DFT results

1. MgVO(AsO4) (space group P212121): r²SCAN one-dimensional rms displacement of Mg atoms at 298 K 0.119 Å, one-dimensional rms displacement of V atoms at 298 K 0.075 Å, one-dimensional rms displacement of As atoms at 298 K 0.082 Å, one-dimensional rms displacement of O atoms at 298 K 0.106 Å
2. ullmannite-type BiIrSe: r²SCAN one-dimensional rms displacement of Bi atoms at 298 K 0.063 Å, one-dimensional rms displacement of Ir atoms at 298 K 0.059 Å, one-dimensional rms displacement of Se atoms at 298 K 0.064 Å